Simulation summary

Within unimolecular rate theory on ωB97M(2)//PBE0-D3(BJ), gaseous CH2CNH (10 Pa diluted in 100 Pa N2) (remark: the same calculation in ωB97M-V missed its lab check on main-group rates; faster routes may be missing) is found to have a log10 of the upper-bound overall first-order rate of one-step unimolecular decomposition in s⁻¹ at 100 °C of -26.0, a log10 of the upper-bound overall first-order rate of one-step unimolecular decomposition in s⁻¹ at 200 °C of -17.6, a log10 of the upper-bound overall first-order rate of one-step unimolecular decomposition in s⁻¹ at 300 °C of -12.2, a log10 of the upper-bound overall first-order rate of one-step unimolecular decomposition in s⁻¹ at 400 °C of -8.5 and a temperature giving an upper bound of 0.01 s⁻¹ on the total first-order rate constant for one-step unimolecular decomposition of 710 °C.

a single Mo adatom on one layer of pseudomorphic Re on Ru(0001) was studied in RPBE (remark: not checked against measurements; the added element's arrangement is assumed), where its hopping barrier along the easiest diffusion direction equals 0.466 eV.